| crystal | symmetry | functional | result |
|---|---|---|---|
| Sc<sub>3</sub>TiN<sub>4</sub> | Cmmm | revTPSS | energy of formation -1.96 eV per atom |
| orthorhombic Ta2NbWRu2 | No. 65 | MACE-MPA-0 (machine-learned potential) | shear modulus (Hill average) 88.88 GPa; Young's modulus (Hill average) 238.1 GPa; Poisson's ratio (Hill average) 0.340; longitudinal speed of sound in a polycrystal 5.066 km/s; transverse speed of sound in a polycrystal 2.496 km/s; elastic Debye temperature 329.0 K |